Calculated properties

formula	case	method	remark	result
non-crystalline Al2O3 with 7.2 surface OH groups per square nanometer	reaction O-H* + MoO2Cl2 → O-MoO2Cl* + HCl at a full inhibitor layer of hexamethyldisilazane (bound by SiMe3(NHSiMe3) + H* → SiC3H9* + SiC3H11N; 2.7 per nm²), 1.11 nm² supercell, gas pressure 10 Pa	transition-state theory on HSE06-D3(BJ)//r2SCAN+rVV10	not checked against measurements; from a constrained structure, not a true saddle; one patch of a glass that a learned potential made; the products lie above the transition state; the slab has a lower form; with estimated vibrations	Arrhenius activation energy of the reaction from the adsorbed state at 400 °C 0.49 eV; lg(k/s⁻¹) for the reaction starting from the adsorbed state, 400 °C 9.5; log10 of the reactive uptake coefficient at 400 °C -3.8
bare W(110) surface	reaction HfCp(NMe2)3 → C11H22HfN3* + H* (by C-H scission; HfCp(NMe2)3 = (cyclopentadienyl)tris(dimethylamido)hafnium) at a full inhibitor layer of pyridine (bound by pyridine → C5H4N* + ½ H2; 4.7 per nm²), less one molecule per cell,, 1.48 nm² supercell, gas pressure 10 Pa	transition-state theory on optB88-vdW//r2SCAN+rVV10	not checked against measurements; the inhibitors move aside, over an unknown barrier; with estimated vibrations	Arrhenius activation energy of the reaction from the adsorbed state at 250 °C 1.15 eV; lg(k/s⁻¹) for the reaction starting from the adsorbed state, 250 °C -2.9; log10 of the reactive uptake coefficient at 250 °C -12.2
non-crystalline SiO2 with 4.1 surface OH groups per square nanometer	reaction O-H* + Ta(NtBu)(NMe2)3 → O-Ta(NtBu)(NMe2)2* + HNMe2 (Ta(NtBu)(NMe2)3 = (tert-butylimido)tris(dimethylamido)tantalum), 1.45 nm² supercell, gas pressure 10 Pa	transition-state theory on HSE06-D3(BJ)//r2SCAN+rVV10	r2SCAN+rVV10 missed its lab check on sticking probabilities; a lower path may exist; one patch of a glass that a learned potential made; the saddle may be that of another motion; the slab has a lower form	Arrhenius activation energy of the reaction from the adsorbed state at 250 °C 0.21 eV; lg(k/s⁻¹) for the reaction starting from the adsorbed state, 250 °C 10.1; log10 of the backward rate constant (s⁻¹) at 250 °C 5.6; log10 of the reactive uptake coefficient at 250 °C 0.0
hydroxylated m-ZrO2(-111) surface (4.5 bridging OH/nm²)	reaction O-H* + Ru(EtCp)2 → O-Ru(EtCp)* + EtCpH (Ru(EtCp)2 = bis(ethylcyclopentadienyl)ruthenium) at a full inhibitor layer of (dimethylamino)trimethylsilane (bound by SiMe3(NMe2) + H* → SiC3H9* + C2H7N; 3.0 per nm²), 1.33 nm² supercell, gas pressure 10 Pa	transition-state theory on rev-vdW-DF2//r2SCAN+rVV10	not checked against measurements; from a constrained structure, not a true saddle; with estimated vibrations	Arrhenius activation energy of the reaction from the adsorbed state at 250 °C 5.91 eV; lg(k/s⁻¹) for the reaction starting from the adsorbed state, 250 °C -44.5; log10 of the reactive uptake coefficient at 250 °C -58.9